Simulation summary

When an In vacancy near the Al$_{2}$O$_{3}$/As-terminated In$_{0.5}$Ga$_{0.5}$As(001) interface (5.4 Å into In$_{0.5}$Ga$_{0.5}$As from interface 2, lower As-terminated (001) In$_{0.5}$Ga$_{0.5}$As against Al$_{2}$O$_{3}$, site bonded to 4 As) is calculated with HSE06 hybrid DFT (remark: one site in one model; this method missed its lab check), the a$_{iso}$ (75As, atom with the most spin, q = -2) is 186.0 MHz.